Simulation summary

At the transition-state theory on rev-vdW-DF2//r2SCAN+rVV10 level, the reaction O-H* + SiPh(OMe)3 → O-SiPh(OMe)2* + MeOH (SiPh(OMe)3 = trimethoxy(phenyl)silane) on amorphous SiO2 surface with an OH density of 4.1 nm⁻² (1.45 nm² cell, gas at 10 Pa) (remark: this method missed its lab check on sticking probabilities; one patch of a glass that a learned potential made; the slab has a lower form) shows an Arrhenius activation energy of the reaction from the adsorbed state at 250 °C of 1.27 eV, a lg(k/s⁻¹) for the reaction starting from the adsorbed state, 250 °C of -1.4, a log10 of the reverse rate constant in s⁻¹ at 250 °C of -1.0 and a decadic logarithm of the reaction probability per incident molecule at 250 °C of -9.2.